| Crystal | Space group | System | Method | Remark | Result |
|---|---|---|---|---|---|
| monoclinic indium gallium zinc oxide | #10 | substitutional technetium impurity at the gallium site, Ga and Zn ordered in rows, charge +3, spin 1/2, about Cs symmetry, nucleus: In with 6 O at 2.11 to 2.37 Å, 3.7 Å from the atom with the most spin, mean of 2 alike | PBEsol on HSE06 geometries | the isotropic part lacks core polarization | indium-115 isotropic HFC constant 17.4 MHz; axial hyperfine parameter b for indium-115 (with A∥ = a + 2b) 1.41 MHz |
| gaseous Mo(iPrCp)⁺ | - | triplet, rearranged, cation of: (isopropylcyclopentadienyl)molybdenum | PBE0-D3(BJ)//ωB97X-D3(BJ) | - | relative electronic energy of the quintet state (triplet = 0) 0.20 eV |
| pristine Au(111) | - | ordered monolayer of the phosphonic acid C18H39O3P (R-PO(OH)2 → RPO3H* + ½ H2, R = octadecyl), 4.58 molecules per nm², 1 per cell | rev-vdW-DF2 | this kind of calculation missed its lab check; such changes were mostly too negative; without the herringbone reconstruction | work function shift relative to the uncoated surface -1.15 eV |
| gaseous TaCl4(acac)⁺ | - | doublet, cation of: (acetylacetonato)tetrachlorotantalum | ωB97X-D3(BJ) | - | maximum Hirshfeld spin population ρs(Cl) 0.01; Hirshfeld spin population on the acetylacetonato ligand 0.97 |
| reaction Ru(acac)2(CO)* → Ru(acac)(CO)* + acac* on Ru/Si-terminated CsCl-type RuSi(110) | - | acac: acetylacetonate | optB88-vdW//rev-vdW-DF2 | this method puts whole depositions too far uphill | surface reaction energy ΔE, each adsorbate in its own cell -0.29 eV |
| cubic zirconium monophosphide | - | - | r2SCAN meta-GGA | not checked against measurements | Zr-s fraction of the projected DOS at the Fermi energy 1 %; PDOS_Zr-p(EF)/ΣPDOS(EF) 1 %; Zr-d fraction of the projected DOS at the Fermi energy 80 %; P-s fraction of the projected DOS at the Fermi energy 1 %; PDOS_P-p(EF)/ΣPDOS(EF) 13 %; P-d fraction of the projected DOS at the Fermi energy 4 % |
| gas-phase reaction SiMe3(OH) → SiMe3 + OH | - | - | a collision-limit estimate on PBE0-D3(BJ) | not checked against measurements | upper limit of log10 k∞ (k∞ in s⁻¹) at 200 °C -39.6; upper limit of log10 k∞ (k∞ in s⁻¹) at 300 °C -29.7; upper limit of log10 k∞ (k∞ in s⁻¹) at 400 °C -22.6 |
| gas-phase dissociative ionization e⁻ + Mo(cod)(CO)3 → Mo(cod)(CO)2 + CO⁺ + 2 e⁻ | - | cod: 1,5-cyclooctadiene | r²SCAN-D4//ωB97X-D3(BJ) | not checked against measurements | thermochemical threshold at 0 K 16.06 eV |